Q: What does rev-vdW-DF2 give for BH2 adsorbed on the Rh (100) facet?
A: The shortest bond from adsorbate B to surface Rh is 2.06 Å, the shortest bond from adsorbate H to surface Rh is 1.85 Å and the B-H bond length within the adsorbate is 1.49 Å.